Simulation summary

We ran rev-vdW-DF2 on Ir(cyclo[C(CH2)CHCHCHCH])(ads) on iridium (100) (remark: an adsorbate's ring lies on the surface, and has nearly left its metal) and found that its d_min(Ir_ads-Ir_surf) is 2.51 Å, its nearest surface Ir distance from adsorbate C is 2.15 Å, its length of the Ir–C bond in the adsorbed state is 2.07 Å and its d_max(C-C) within the adsorbate is 1.51 Å.